Simulation summary

BaAg2Pd (No. 63), +0.8% equibiaxial strain in (100) by PBEsol → average volume per atom 24 Å^3/atom